Computed values

C8H14Cu2N6O5 (C2/c, monoclinic) by r2SCAN+rVV10 -> E(VB) − E(VB−1) in the spin channel of the valence-band maximum 0.00 eV
KPuO3Cl (P21/m, monoclinic) by r2SCAN -> E(VB) − E(VB−1) in the spin channel of the valence-band maximum 0.00 eV
Ba2NiTe3O12 (R-3m) by r2SCAN+U -> E(VB) − E(VB−1) in the spin channel of the valence-band maximum 0.02 eV
Ba6ZnCo5Si6O24 (P1, triclinic) by r2SCAN+U -> E(VB) − E(VB−1) in the spin channel of the valence-band maximum 0.00 eV, absolute energy difference between the majority- and minority-spin VBMs 0.03 eV
CsFeScTe3 (P21/m, monoclinic) by r2SCAN+rVV10 -> E(VB) − E(VB−1) in the spin channel of the valence-band maximum 0.22 eV
K3Ca2IrO6 (C2/m, monoclinic) by r2SCAN -> E(VB) − E(VB−1) in the spin channel of the valence-band maximum 0.29 eV
SrFe2O4 (P21/c) by r2SCAN+U -> E(VB) − E(VB−1) in the spin channel of the valence-band maximum 0.00 eV
Mg5MnSe6 (C2/m) by r2SCAN -> E(VB) − E(VB−1) in the spin channel of the valence-band maximum 0.05 eV
FeVMoO7 (P-1, triclinic) by r2SCAN+U -> E(VB) − E(VB−1) in the spin channel of the valence-band maximum 0.00 eV
Na3Ce2NpSe6 (C2/m, monoclinic) by r2SCAN+rVV10 -> E(VB) − E(VB−1) in the spin channel of the valence-band maximum 0.00 eV, absolute energy difference between the majority- and minority-spin VBMs 1.67 eV
Sr2NiIrO6 (P1, triclinic) by r2SCAN+U -> E(VB) − E(VB−1) in the spin channel of the valence-band maximum 0.01 eV
Cs2AgCrCl6 (P-3m1, trigonal) by r2SCAN+U+rVV10 -> E(VB) − E(VB−1) in the spin channel of the valence-band maximum 0.00 eV
CaAgCuF6 (P-31c, trigonal) by r2SCAN -> E(VB) − E(VB−1) in the spin channel of the valence-band maximum 0.00 eV
Ac2NiSnO6 (P21/c, monoclinic) by r2SCAN+U -> E(VB) − E(VB−1) in the spin channel of the valence-band maximum 0.12 eV
TlPuO2(CO3) (P63/mmc, hexagonal) by r2SCAN -> E(VB) − E(VB−1) in the spin channel of the valence-band maximum 0.00 eV
Li2NbVS4 (P-6m2) by r2SCAN -> E(VB) − E(VB−1) in the spin channel of the valence-band maximum 0.20 eV